Calculated properties

[VASP (HSE06 single points, Freysoldt)] fourfold vacancy beside two Al in HfO2 at Δμ(O) = −4 eV: energy depth of the first captured electron = 0.852 eV, first-electron relaxation energy = 1.40 eV